{"formula": "the reaction Ta(NH2)I* → Ta(HI)(NH)* on N-terminated ε-TaN(10-11)", "xc": "harmonic transition-state theory on r2SCAN+rVV10//rev-vdW-DF2", "remark": "the same calculation in rev-vdW-DF2 missed its lab check on barriers", "log10 of the forward rate constant in s⁻¹ (200 °C)": -12.1, "log10 of the forward rate constant in s⁻¹ (300 °C)": -7.5, "log10 of the forward rate constant in s⁻¹ (400 °C)": -4.2, "log10 of the backward rate constant in s⁻¹ (300 °C)": 7.6}